{"formula": "BaCd5", "sg": "P6/mmm", "xc": "GGA-PBEsol", "incompressibility [GPa]": 47}